Computed values

According to DFT-PBEsol, Ti3Mo2Rh [P4/mmm] has a lowest optical-branch frequency at the BZ center (negative for an imaginary mode) of 81.30 cm-1.
At the DFT-PBEsol level, V2S3 [R-3c] shows a lowest optical-branch frequency at the BZ center (negative for an imaginary mode) of 139.7 cm-1.
At the DFT (r2SCAN) level, Zr8Fe3Ge [P422] shows a lowest optical-branch frequency at the BZ center (negative for an imaginary mode) of 65.04 cm-1.
According to DFT-PBEsol, In4GaPSb4 [R3m] has a lowest optical-branch frequency at the BZ center (negative for an imaginary mode) of 25.65 cm-1.
According to DFT-PBEsol, In2AlP2As [I-4m2] has a lowest optical-branch frequency at the BZ center (negative for an imaginary mode) of 55.34 cm-1.
According to PET-OMAD-S+D3(BJ) (machine-learned potential), InGa2Al3As6 [P3m1] has a lowest optical-branch frequency at the BZ center (negative for an imaginary mode) of 30.57 cm-1.
According to DFT-PBEsol, Be2SnZn2Se5 [Imm2] has a lowest optical-branch frequency at the BZ center (negative for an imaginary mode) of 14.58 cm-1.
At the PET-OMat-S (machine-learned potential) level, KAcSeTe [R3m] shows a lowest optical-branch frequency at the BZ center (negative for an imaginary mode) of 73.84 cm-1.
According to DFT-PBEsol, Zr3Ga5 [Pmmm] has a lowest optical-branch frequency at the BZ center (negative for an imaginary mode) of 87.85 cm-1.
According to DFT-PBEsol, WRu3Al2 [P4/mmm] (-2% biaxial strain in the (100) plane) has a lowest optical-branch frequency at the BZ center (negative for an imaginary mode) of 111.6 cm-1.
At the DFT-PBEsol level, InAl2P3 [I-4m2] shows a lowest optical-branch frequency at the BZ center (negative for an imaginary mode) of 83.64 cm-1.
At the DFT (r2SCAN) level, Ti2V3Fe [R-3m] shows a lowest optical-branch frequency at the BZ center (negative for an imaginary mode) of 159.8 cm-1.
According to DFT (r2SCAN), ZrTiMo [P3m1] has a lowest optical-branch frequency at the BZ center (negative for an imaginary mode) of 150.4 cm-1, a phonon-limited in-plane resistivity ρ_ab at 300 K of 108.5 μΩ cm, a phonon-limited resistivity along the c axis at 300 K of 29.62 μΩ cm, an EPC constant λ of 0.783 and an electronic mean free path ℓ at 300 K of 2.743 nm.
According to DFT (r2SCAN), Cs3KLi2P2 [Pm] ([001]–[010] shear strain: +3.38%) has a lowest optical-branch frequency at the BZ center (negative for an imaginary mode) of 38.10 cm-1, a relative permittivity ε_r (electronic contribution, averaged over directions) of 5.470 and a polarization-averaged long-wavelength refractive index of 2.339.
At the PET-OMat-S (machine-learned potential) level, Ca4La4IrRu [I4/mmm] ((001)-plane biaxial strain: +0.5%) shows a lowest optical-branch frequency at the BZ center (negative for an imaginary mode) of -33.26 cm-1.
According to PET-OMAD-S (machine-learned potential), Ti2MoPd3Ge3 [Amm2] has a lowest optical-branch frequency at the BZ center (negative for an imaginary mode) of 93.09 cm-1.
At the DFT-PBEsol level, AgGa3As2Te2 [P-4m2] shows a lowest optical-branch frequency at the BZ center (negative for an imaginary mode) of 28.33 cm-1.
According to DFT (LDA), NaLi2LaP2 [P-3m1] has a lowest optical-branch frequency at the BZ center (negative for an imaginary mode) of 119.6 cm-1.
At the DFT-PBEsol level, Ru4Cu3NiP4 [P-43m] (on the lattice of Ru4NiPd3P4) shows a lowest optical-branch frequency at the BZ center (negative for an imaginary mode) of 93.24 cm-1.
According to hybrid DFT (HSE06), antiperovskite La3AlC has a lowest optical-branch frequency at the BZ center (negative for an imaginary mode) of -305.8 cm-1.
At the DFT (LDA) level, AlB2-type YSi2 (+1.6% [0001] uniaxial strain, lateral dimensions fixed) shows a lowest optical-branch frequency at the BZ center (negative for an imaginary mode) of 115.0 cm-1.
At the DFT (r2SCAN) level, Ir2MnGa [P4/mmm] shows a lowest optical-branch frequency at the BZ center (negative for an imaginary mode) of 105.7 cm-1.
According to DFT-PBEsol, Au5Sn [R32] (+0.75% uniaxial strain along [0001]) has a lowest optical-branch frequency at the BZ center (negative for an imaginary mode) of 39.84 cm-1.
At the DFT-PBEsol level, LaPdAs2 [R-3m] shows a lowest optical-branch frequency at the BZ center (negative for an imaginary mode) of 110.8 cm-1.
At the MACE-MPA-0 (machine-learned potential) level, HgIn4As4S [R3m] shows a lowest optical-branch frequency at the BZ center (negative for an imaginary mode) of 19.70 cm-1.
According to DFT (r2SCAN), Pb6CdSTe6 [R3m] ((0001)-plane biaxial strain: +1.5%) has a lowest optical-branch frequency at the BZ center (negative for an imaginary mode) of -27.78 cm-1.
According to DFT (r2SCAN), RbBrF6 [R-3m] ((10-10) biaxial strain, ε_∥ = +3%, ε_⊥ = 0) has a lowest optical-branch frequency at the BZ center (negative for an imaginary mode) of -28.24 cm-1.
At the PET-OMAD-S (machine-learned potential) level, Na2HgSiS4 [I-42m] (-4.5% [110] uniaxial strain, lateral dimensions fixed) shows a lowest optical-branch frequency at the BZ center (negative for an imaginary mode) of 17.28 cm-1.
According to DFT (r2SCAN), Hf6CNO [P312] (-4.5% [1-100] uniaxial strain, lateral dimensions fixed) has a lowest optical-branch frequency at the BZ center (negative for an imaginary mode) of 93.45 cm-1.
According to PET-OMat-S (machine-learned potential), TaAlCu4 [F-43m] has a lowest optical-branch frequency at the BZ center (negative for an imaginary mode) of 63.93 cm-1.
At the HSE06+D3 level, ZrSnSSe3 [P3m1] shows a lowest optical-branch frequency at the BZ center (negative for an imaginary mode) of 16.69 cm-1.
At the PET-OMAD-S+D3(BJ) (machine-learned potential) level, chalcopyrite ZnGeAs2 [I-42d] shows a lowest optical-branch frequency at the BZ center (negative for an imaginary mode) of 62.96 cm-1.